Computed values

KTaO₃ (perovskite, 8 f.u. cell, 2 Na in place of K), one quasirandom cell at its zero-stress lattice parameters, P4/mmm space group, pseudocubic axes ordered a ≤ b ≤ c by PBEsol on r²SCAN+rVV10 geometries (remark: not checked against measurements; its symmetry isn't settled) -> mean Ta Born charge Z* parallel to a 8.72 e, mean Born effective charge Z*_bb of Ta 8.72 e, average c-axis Born charge of tantalum 8.72 e, mean O Born charge Z* parallel to a -3.29 e, mean Born effective charge Z*_bb of O -3.29 e, average c-axis Born charge of oxygen -3.29 e
the gas-phase ligand exchange Nb(C2H5)F4 + Zn(C2H5)2 → Nb(C2H5)2F3 + Zn(C2H5)F by r²SCAN-D4//ωB97X-D3(BJ) (remark: not checked against measurements; the saddle lies below the separated products) -> enthalpic barrier at 298 K from infinitely separated reactants along the singlet reaction path -15.3 kJ/mol
TiSi₂ in Fddd, No. 70, Sn randomly substituted for Si, defect-to-lattice-site ratio 11.9:100, corresponding to 18% of the silicon positions by DFT-PBEsol -> D_calc 5.03 g/cm³, volume dilatation referred to a perfect lattice of as many sites (uncertain by no less than 0.5 percentage points) 8.9 %
β-Si₃N₄, substitutional osmium on the silicon site, charge +1, spin 1/2, about Cs symmetry, nucleus: Os with 4 N at 1.84 to 1.96 Å, part of the defect and with the most spin by PBEsol on HSE06 geometries (remark: transition-metal guests' couplings missed their lab check; much of the isotropic part may be the PAW potential's error; the PAW potential made test molecules' isotropic parts too large; the orbital term is left out, and may be large; the isotropic part lacks core polarization) -> ¹⁸⁹Os HFC constant a_iso -164 MHz
ScAl in Pm-3m, No. 221, vacancy-mediated lanthanum diffusion, substitutional on the Sc site, paired with V_Sc by PBEsol on r²SCAN geometries (remark: not checked against measurements; the whole cell distorts, so it may depend on the cell's size; an upper bound; activation energies built on it missed their lab check) -> 3D migration barrier 1.86 eV, E_saddle,max (solute hops) − E_min (solute–vacancy pair) 1.40 eV
4H polytype of SiC (P6₃mc) with lead substituted for 6.25% of its silicon atoms (3.0×10²¹ dopants per cm³), r2SCAN cell dimensions of the dopant-free crystal, periodic neutral dopants, h site 4-fold coordinated by C, local point group 3m, spin-orbit effects excluded by TASK on r²SCAN geometries (remark: not checked against measurements; another form is close in energy, and other methods may prefer it; the conduction band edge is ill-defined) -> shift on doping of the fourth-lowest level into which the conduction band edge splits 0.596 eV, CB-edge spectral weight in the fourth-lowest split level 8 %
Si, substitutional aluminum neighboring the carbon interstitial, net spin moment: 1 μB for charge 0, 0 μB for charge -1, metastable defect configuration for charge 0 by DD-r²SCAN + one-dimensional multiphonon theory with HSE06 coupling (remark: other routes probably dominate; such values missed their lab check badly, and real capture can be far faster) -> electron-capture cross section of the 0 charge state at room temperature, direct multiphonon process 1.3e-18 cm²
reaction Co(acac)3* → Co(acac)2* + acac* on Si-terminated CoSi2(111) precovered with 5.4 Cl per nm², 1.49 nm² cell, acac: acetylacetonate by RPBE//rev-vdW-DF2 (remark: the barrier may be far too high, as the path may not begin at the reactant's lowest pose; a lower path may have been missed; DFT didn't follow the whole path; the reactant is unbound in this method, so this means little) -> activation energy (E_a) relative to the adsorbed reactant state 0.27 eV